DFT results

HfC (space group Fm-3m), Au migration by the vacancy mechanism, on C's site, paired with a vacancy of C / r²SCAN / Au magnetic moment in the lowest-energy configuration 0 μB / defect relaxation volume in the ground state 18.4 Å^3 / shortest Au–Hf interatomic distance in the most stable configuration 2.57 Å / shortest Au–C interatomic distance in the most stable configuration 3.28 Å
amorphous In-Ga oxide (In:Ga = 1:5), Ga atom (bonded to 4 O; 3.08 Å from the defect) at an O vacancy (charge +2; the missing O was bonded to 4 Ga; nearest metals Ga at 2.1 Å, Ga at 2.3 Å, Ga at 2.4 Å, Ga at 2.7 Å and Ga at 3.1 Å) / r²SCAN (remark: not checked against measurements; a learned potential made the glass; includes a lasting rearrangement of the glass; without the cell's charged background, about 0.2 eV higher per unit of positive charge; with the core hole its sign may differ) / Ga 1s binding energy shift in the initial-state approximation, relative to the Ga mean in the pristine film -0.22 eV / Ga 1s binding energy shift in the initial-state approximation, relative to the same atom without the defect -0.01 eV
SiHCl2 adsorbed on Co/Si-terminated CoSi(100) precovered with 1.3 iPr-amd per nm², 1.56 nm² cell, iPr-amd: N,N'-diisopropylacetamidinate / rev-vdW-DF2 (remark: this method missed its lab check on clean surfaces; the clean surface's cell may differ in width) / ΔE_ads relative to the clean surface (positive = weaker adsorption) -0.25 eV
Ge–O scission in SiGe oxide by F⁻(aq) (cluster model: Ge(OH)3-OSiH3), 4 additional explicit water molecules, 1 M etchant, associative mechanism / B3LYP-D4/C-PCM (remark: this method missed its lab check) / Gibbs free energy increase at 25 °C between the two points that define the ωB97M-V barrier 47.4 kJ mol⁻¹